Simulation summary

Cl diffusion along the coincidence interface of Cu(001) with TiN(001), commensurate 13:9 interface supercell, rotated 33.7°, TiN strained 1.5%/1.5% | RPBE (remark: the same calculation in r2SCAN missed its lab check; an idealized interface) | total activation energy for diffusion along [110]: 0.64 eV | total activation energy for diffusion along [1̄10]: 0.64 eV
F diffusion along the fcc Rh Σ3[11̄0](111) STGB | PBEsol (remark: the same calculation in r2SCAN missed its lab check) | total activation energy for diffusion along [11̄0]: 2.45 eV | total activation energy for diffusion along [112̄]: 2.45 eV | activation energy in the easiest direction minus the bulk value: -0.02 eV | effective boundary activation energy with segregation, Q_gb + E_seg, minus the bulk activation energy (lowest-Q direction): -0.19 eV
Al grain-boundary diffusion in the (202̄1)[12̄10] symmetric tilt GB of HCP Ru | PBEsol (remark: the same calculation in r2SCAN missed its lab check) | total activation energy for diffusion along [12̄10]: 3.20 eV | total activation energy for diffusion along [101̄4̄]: 4.75 eV | activation energy in the easiest direction minus the bulk value: -1.84 eV | effective boundary activation energy with segregation, Q_gb + E_seg, minus the bulk activation energy (lowest-Q direction): -2.47 eV
N grain-boundary diffusion in fcc Cu along the Σ5 (310)[001] symmetric tilt boundary | r2SCAN (remark: this method missed its lab check) | total activation energy for diffusion along [001]: 0.64 eV | total activation energy for diffusion along [13̄0]: 1.03 eV | activation energy in the easiest direction minus the bulk value: -0.44 eV | effective boundary activation energy with segregation, Q_gb + E_seg, minus the bulk activation energy (lowest-Q direction): -1.36 eV
W self-diffusion along the coherent interface of W(001) with TiN(001), commensurate 1:1 interface supercell, rotated 0°, TiN strained 5.9%/5.9% | PBEsol (remark: the same calculation in r2SCAN missed its lab check; an idealized interface) | total activation energy for diffusion along [010]: 5.54 eV | total activation energy for diffusion along [1̄00]: 5.54 eV
Pd interface diffusion at the Rh(111) ∥ α-quartz SiO₂(0001) CSL interface (O-terminated), commensurate 13:4 interface supercell, rotated 13.9°, SiO₂ strained -1.5%/-1.5% | RPBE (remark: the same calculation in r2SCAN missed its lab check; an idealized interface) | total activation energy for diffusion along [1̄01]: 2.12 eV | total activation energy for diffusion along [12̄1]: 2.12 eV | activation energy in the easiest direction minus the bulk value: -1.20 eV | effective boundary activation energy with segregation, Q_gb + E_seg, minus the bulk activation energy (lowest-Q direction): -1.74 eV
S diffusion along the coincidence interface of Cu(111) with two sheets of graphene, commensurate 12:13 surface cells, θ = 16.1°, ε(graphene) = -1.5%, -1.5% | r2SCAN+rVV10 (remark: the same calculation in r2SCAN missed its lab check; an idealized interface) | total activation energy for diffusion along [1̄01]: 0.99 eV | total activation energy for diffusion along [12̄1]: 0.99 eV | activation energy in the easiest direction minus the bulk value: -0.61 eV | effective boundary activation energy with segregation, Q_gb + E_seg, minus the bulk activation energy (lowest-Q direction): -2.12 eV
Si grain-boundary diffusion in fcc Al along the Σ5 (310)[001] symmetric tilt boundary | r2SCAN (remark: this method missed its lab check) | total activation energy for diffusion along [001]: 0.60 eV | total activation energy for diffusion along [13̄0]: 1.03 eV | activation energy in the easiest direction minus the bulk value: -0.75 eV | effective boundary activation energy with segregation, Q_gb + E_seg, minus the bulk activation energy (lowest-Q direction): -1.03 eV
H diffusion along the coincidence interface of Rh(111) with Ta-terminated WC-type TaN(0001), matched at 16:13 surface cells, rotated by 13.9°, TaN strained by 1.5% and 1.5% | r2SCAN (remark: this method missed its lab check; an idealized interface) | total activation energy for diffusion along [1̄01]: 0.68 eV | total activation energy for diffusion along [12̄1]: 0.68 eV | activation energy in the easiest direction minus the bulk value: 0.30 eV | effective boundary activation energy with segregation, Q_gb + E_seg, minus the bulk activation energy (lowest-Q direction): -0.19 eV
Al diffusion along the coincidence interface of Rh(111) with Ti-terminated TiN(111), matched at 16:13 surface cells, rotated by 13.9°, TiN strained by -0.4% and -0.4% | PBEsol (remark: the same calculation in r2SCAN missed its lab check; an idealized interface; metastable, as the host can rebuild around the defect) | total activation energy for diffusion along [1̄01]: 3.39 eV | total activation energy for diffusion along [12̄1]: 3.39 eV | activation energy in the easiest direction minus the bulk value: -0.42 eV | effective boundary activation energy with segregation, Q_gb + E_seg, minus the bulk activation energy (lowest-Q direction): -0.45 eV
Cl diffusion in bulk Ir | r2SCAN (remark: this method missed its lab check) | total activation energy for diffusion: 3.19 eV
Nb diffusion along the coincidence interface between Mo (110) and the Ti-terminated (111) face of TiN, commensurate 14:13 interface supercell, rotated 0.8°, TiN strained 0.2%/-2.7% | RPBE (remark: the same calculation in r2SCAN missed its lab check; an idealized interface) | total activation energy for diffusion along [1̄11]: 3.89 eV | total activation energy for diffusion along [11̄2]: 3.89 eV | activation energy in the easiest direction minus the bulk value: -0.10 eV | effective boundary activation energy with segregation, Q_gb + E_seg, minus the bulk activation energy (lowest-Q direction): -0.03 eV
O diffusion along the coincidence interface of Rh(111) with N-terminated wurtzite AlN(000-1), commensurate 4:3 interface supercell, rotated 30°, AlN strained -0.1%/-0.1% | PBEsol (remark: the same calculation in r2SCAN missed its lab check; an idealized interface; metastable, as the host can rebuild around the defect) | total activation energy for diffusion along [1̄01]: 1.77 eV | total activation energy for diffusion along [12̄1]: 1.77 eV | activation energy in the easiest direction minus the bulk value: 0.28 eV | effective boundary activation energy with segregation, Q_gb + E_seg, minus the bulk activation energy (lowest-Q direction): -1.09 eV
interphase-boundary diffusion of Au along coincidence-matched Cu(111)/N-terminated WC-prototype TaN(0001), commensurate 4:3 interface supercell, rotated 30°, TaN strained -0.6%/-0.6% | r2SCAN (remark: this method missed its lab check; an idealized interface) | total activation energy for diffusion along [1̄01]: 1.79 eV | total activation energy for diffusion along [12̄1]: 1.79 eV | activation energy in the easiest direction minus the bulk value: 0.00 eV | effective boundary activation energy with segregation, Q_gb + E_seg, minus the bulk activation energy (lowest-Q direction): -0.03 eV
S diffusion along the coincidence interface between Ru (0001) and the N-terminated (111) face of TiN, commensurate 16:13 interface supercell, rotated 13.9°, TiN strained 0.3%/0.3% | PBEsol (remark: the same calculation in r2SCAN missed its lab check; an idealized interface) | total activation energy for diffusion along [21̄1̄0]: 2.89 eV | total activation energy for diffusion along [011̄0]: 2.89 eV | activation energy in the easiest direction minus the bulk value: -0.34 eV | effective boundary activation energy with segregation, Q_gb + E_seg, minus the bulk activation energy (lowest-Q direction): -2.05 eV
diffusion of H along the Σ11 (113)[11̄0] symmetric tilt GB in fcc Ag | RPBE (remark: the same calculation in r2SCAN missed its lab check) | total activation energy for diffusion along [11̄0]: 0.09 eV | total activation energy for diffusion along [332̄]: 0.14 eV | activation energy in the easiest direction minus the bulk value: -0.05 eV | effective boundary activation energy with segregation, Q_gb + E_seg, minus the bulk activation energy (lowest-Q direction): -0.12 eV